First-principles data

Formula & Symmetry & Functional & Ionization energy [eV] \\
\hline
CdAl4As4S(11-20) surface & R3m, #160 & DFT-r2SCAN & 5.69 \\
Ag2MgGeTe4(001) surface & I-42m, #121 & DFT-r2SCAN & 5.14 \\